Computed values

We ran transition-state theory on optB88-vdW//r²SCAN+rVV10 on the reaction SiMe3(NMe2) → SiMe3* + NMe2* (opening one of the surface's Si-O bonds; SiMe3(NMe2) = (dimethylamino)trimethylsilane) on noncrystalline SiO2 with a surface Si-CH3 concentration of 4.1 per nm² (A = 1.45 nm², P = 10 Pa) (remark: r2SCAN+rVV10 missed its lab check on sticking probabilities; a higher saddle may lie on the way; an unconfirmed saddle; may include the release of crowding strain; one patch of a glass that a learned potential made; the slab may have a lower form; with estimated vibrations) and found that its Arrhenius activation energy of the surface reaction starting from the adsorbed state at 250 °C is 1.61 eV, its log k (base 10, k in s⁻¹) for the surface reaction from the adsorbed state at 250 °C is -4.5, its log10 of the backward rate constant (s⁻¹) at 250 °C is 12.0 and its log10 of the forward turnover frequency in s⁻¹ at 250 °C, neglecting the reverse reaction is -10.3.